{"compound": "Li1 Mo1 O2", "space_group": "P-1, no. 2", "method": "HSE06", "calculated least direct gap [eV]": 1.91}
{"compound": "B3 Li3 O12 Te2", "space_group": "Ia-3d, no. 230", "method": "HSE06", "calculated band gap [eV]": 5.17}
{"compound": "S6 Sc3 Y2", "space_group": "C2/m, no. 12", "method": "r2SCAN", "width of the clear window above the lowest plasmon [eV]": 0.00, "width of the hyperbolic range of photon energy [eV]": 0.00, "chroma C*": 31, "lightness L*": 39, "redness a*": 31, "yellowness b*": 3}
{"compound": "O12 Sr4 Ta3 Ti1", "space_group": "Im-3m, no. 229", "method": "r2SCAN", "shear modulus [GPa]": 99, "Young's modulus [GPa]": 254}
{"compound": "FeB-type ZrSi", "system": "spin-orbit: if heavy", "method": "phonons alone in r2SCAN, at 300 K", "phonon-limited resistivity at 300 K in r2SCAN, with any correction for spin-orbit coupling [μΩ cm]": 19.72, "mean free path of electrons at 300 K in r2SCAN, with any correction for spin-orbit coupling [nm]": 17.1}
{"compound": "S2 Te1 Zn3", "space_group": "Cc, no. 9", "method": "r2SCANh", "calculated band gap [eV]": 2.65}
{"compound": "TiMn2", "space_group": "P63/mmc", "method": "r2SCAN, from the optical spectrum", "plasma energy of the free electrons [eV]": 2.01}
{"compound": "zincblende MgS", "system": "temperature: 300", "method": "HSE06", "lattice thermal conductivity along c at 300 K by the Boltzmann equation in HSE06 [W/(m K)]": 42.34}
{"compound": "Hg1 S2 Ta1", "space_group": "R-3m, no. 166", "method": "r2SCAN+rVV10", "density [g/cm³]": 8.64, "energy above competing phases [meV/atom]": 54, "cohesive energy [eV/atom]": 4.68, "states at Fermi level [per eV per atom]": 0.41}
{"compound": "Ge5 N8 Zn2", "space_group": "P-42m, no. 111", "method": "r2SCAN", "bulk modulus [GPa]": 178}
{"compound": "B2 O12 W3", "space_group": "P-3, no. 147", "method": "r2SCAN", "remark": "without LO-TO splitting", "highest zone-center phonon frequency [cm-1]": 1178}
{"compound": "Cd3 Pt2 Rb1", "space_group": "P6/mmm, no. 191", "method": "r2SCAN", "net magnetic moment [μB/atom]": 0.00}